Computed values

Pt$_{4}$AgZn$_{5}$ (space group P4/mmm), neutral Pt-site vacancy (site 2 of 2), calculated in a cell of 40 atoms / r2SCAN+SOC / density of states within about 0.4 eV of the Fermi level: 0.239 states/eV per atom
Nb$_{4}$V$_{2}$CN$_{5}$ (space group P3m1), neutral C-site vacancy, calculated in a cell of 48 atoms / DFT (r2SCAN) / density of states within about 0.4 eV of the Fermi level: 0.342 states/eV per atom
Nb$_{3}$Si$_{2}$ (space group P4/mbm), Fe dopant on a Nb site (4-fold site), 16.7% Fe substitution / hybrid DFT (HSE06) / density of states within about 0.4 eV of the Fermi level: 0.353 states/eV per atom / spin polarisation near the Fermi level: -10.25 % / net spin moment of the cell: 4.092 μB / largest spin moment on one atom: 3.359 μB
Hf$_{2}$ZrAgN (space group P4/mmm) / HSE12s / density of states within about 0.4 eV of the Fermi level: 0.389 states/eV per atom
Sr$_{5}$Si$_{2}$As (space group I4/mcm), neutral Sr-site vacancy (8-fold site), calculated in a cell of 32 atoms / MS-PBEl / density of states within about 0.4 eV of the Fermi level: 0.395 states/eV per atom
Co$_{21}$Ga$_{2}$B$_{6}$ (space group Fm$\bar{3}$m), C dopant on a B site, sublattice concentration 1/6 / DFT (r2SCAN) / density of states within about 0.4 eV of the Fermi level: 0.900 states/eV per atom / spin polarisation near the Fermi level: -57.45 % / net spin moment of the cell: 26.64 μB / largest spin moment on one atom: 2.036 μB
BaSrMg$_{5}$Ag$_{5}$ (space group Pmmm) / DFT (PBEsol) / density of states within about 0.4 eV of the Fermi level: 0.513 states/eV per atom / energy of mixing from Sr2Mg5Ag5 and Ba2Mg5Ag5 in the Pmmm structure: 0.883 meV/atom
Ti$_{4}$Cu$_{3}$Al (space group P4mm), neutral Ti-site vacancy (site 4 of 4), calculated in a cell of 32 atoms / r2SCAN+D3(BJ)-ATM / density of states within about 0.4 eV of the Fermi level: 0.579 states/eV per atom
PbRu$_{2}$TiO$_{6}$ (space group R3), Ga dopant on a Pb site, sublattice concentration 1/4 / DFT (PBEsol) / density of states within about 0.4 eV of the Fermi level: 0.600 states/eV per atom / spin polarisation near the Fermi level: -26.39 % / net spin moment of the cell: 6.08 μB / largest spin moment on one atom: 0.531 μB
Rh$_{2}$Sb (space group Pnma) / r2SCAN+D3(BJ)-ATM / density of states within about 0.4 eV of the Fermi level: 0.624 states/eV per atom
Ta$_{2}$CN (space group P$\bar{3}$m1), neutral C-site vacancy, calculated in a cell of 32 atoms / SCAN / density of states within about 0.4 eV of the Fermi level: 0.398 states/eV per atom
MoCo$_{2}$Ni (space group Fmmm) / DFT (PBEsol) / density of states within about 0.4 eV of the Fermi level: 1.209 states/eV per atom / shear modulus (Hill average): 129.6 GPa / Young's modulus (Hill average): 336.8 GPa / Poisson's ratio (Hill average): 0.300 / longitudinal speed of sound in a polycrystal: 6.714 km/s / transverse speed of sound in a polycrystal: 3.589 km/s